First-principles data

DFT-PBEsol predicts that Zr3MnO [#221] (-3% strain along [110], no Poisson relaxation) has a theoretical band gap of 0.0 eV.
hybrid DFT (HSE06) predicts that Hg2Cd4SeTe5 [#156] has a theoretical band gap of 0.7 eV.
DD-RSH-CAM predicts that Cs2ZnO2 [#72] has a theoretical band gap of 5.0 eV.
hybrid DFT (HSE06) gives Mg2CdZnTe4 [#25] a theoretical band gap of 2.4 eV.
HSEsol predicts that half-Heusler ScAuSn [#216] has a theoretical band gap of 0.3 eV.
DD-r2SCANH predicts that Mg2Al2Se3Te2 [#164] has a theoretical band gap of 3.2 eV.
hybrid DFT (HSE06) predicts that InAl3As2Sb2 [#8] has a theoretical band gap of 1.2 eV.
hybrid DFT (HSE06) predicts that BeCu2Br3Cl [Cm] has a theoretical band gap of 3.7 eV.
r2SCAN+rVV10 predicts that ordered K2S0.5Se0.5 [#12] has a theoretical band gap of 2.2 eV.
evGW@r2SCAN gives ZrSn3O8 [#47] a theoretical band gap of 4.0 eV.
DFT (LDA) gives ReAlGe [#129] a theoretical band gap of 0.2 eV.
hybrid DFT (HSE06) predicts that Al4NAs2P [#156] has a theoretical band gap of 0.5 eV.
r2SCAN+D3(BJ)+SOC predicts that Cu2SiSe3 [#44] has a theoretical band gap of 0.0 eV.
hybrid DFT (HSE06) predicts that NbW4VC6 [#187] has a theoretical band gap of 0.0 eV.
r2SCAN+D4 predicts that LuLiSSe [#166] has a theoretical band gap of 2.5 eV.
hybrid DFT (HSE06) gives Co3Ni [Pm-3m] a theoretical band gap of 0.0 eV.